Task: estimate the LC-ωPBE-D3(BJ)/SMD//B3LYP-D4 result for the Si(NHSiH3)2(NH2)-NH2 + H3PO4 reaction in water (Si–N bond breaking, silicon nitride cluster model) (associative pathway, 3 additional explicit waters, etchant concentration 1 mol/L) (remark: this method missed its lab check; ωB97M-V's Si-N barriers are far below those from measured etch rates).
Answer: effective activation Gibbs energy at 25 °C (maximum rise above the lowest preceding minimum, reactants included) 20.4 kJ/mol and lg(k/s⁻¹) per bond from Eyring theory at 25 °C and c(etchant) = 1 mol/L 9.2